Simulation summary

Q: What does r²SCAN give for Sc4P3Te (P63/mmc)?
A: The E_f is -1.67 eV/atom.

Q: What does r²SCAN give for Y6AtO12 (R-3)?
A: The E_f is -3.18 eV/atom.

Q: What does r²SCAN give for Mg8GaAl2 intermetallic (Immm)?
A: The E_f is -0.01 eV/atom.

Task: estimate the r²SCAN result for lanthanum cerium neptunium nitride (La2CeNpN4) (P2/m).
Answer: E_f -1.60 eV/atom

Q: What does r²SCAN give for Ra2CmF8 (C2/m)?
A: The E_f is -3.84 eV/atom.

Task: estimate the r²SCAN result for Ba8PtSi2O14 (C2/m).
Answer: E_f -2.88 eV/atom

Q: What does r²SCAN give for TiNb10 intermetallic (C2/m)?
A: The E_f is 0.01 eV/atom.

Task: estimate the r²SCAN result for V4Ru5Zn intermetallic (P4/mmm).
Answer: E_f -0.35 eV/atom

Q: What does r²SCAN give for K2HfTeO6 (Fm-3m)?
A: The E_f is -2.29 eV/atom.

Q: What does r²SCAN give for YbPd2SiP (I4mm)?
A: The E_f is -0.98 eV/atom.

Task: estimate the r2SCAN+U result for VOF (Pnma).
Answer: E_f -2.82 eV/atom

Task: estimate the r²SCAN result for Rb2CrF8 (C2/m).
Answer: E_f -2.48 eV/atom

Q: What does r2SCAN+rVV10 give for C12H14Br2N2Zn (C2/c)?
A: The E_f is -0.18 eV/atom.

Task: estimate the r²SCAN result for CsAg(SeO4)2 (C2/m).
Answer: E_f -0.78 eV/atom

Q: What does r2SCAN+rVV10 give for Fr2NaSbBr6 (Fm-3m)?
A: The E_f is -1.48 eV/atom.

Task: estimate the r²SCAN result for scandium aluminum boride (Sc2AlB6) (Pbam).
Answer: E_f -0.69 eV/atom

Task: estimate the r²SCAN result for Cu2NiAlS4 (C2).
Answer: E_f -0.65 eV/atom

Task: estimate the r2SCAN+U result for PbCd2NpO6 (R3).
Answer: E_f -1.95 eV/atom

Q: What does r²SCAN give for La2In3Sn (Pmm2)?
A: The E_f is -0.66 eV/atom.

Task: estimate the r²SCAN result for CaLa4Al5 intermetallic (P4/mmm).
Answer: E_f -0.34 eV/atom

Task: estimate the r2SCAN+U result for cobalt platinum oxide (CoPt2O6) (P-31m).
Answer: E_f -0.72 eV/atom

Task: estimate the r²SCAN result for Y4MgAgAl2 intermetallic (R-3m).
Answer: E_f -0.36 eV/atom

Task: estimate the r2SCAN+rVV10 result for yttrium nickel antimonide (Y6NiSb2) (P-62m).
Answer: E_f -0.75 eV/atom

Q: What does r2SCAN+U give for barium silver plutonium chloride (BaAg2PuCl8) (P-1)?
A: The E_f is -1.75 eV/atom.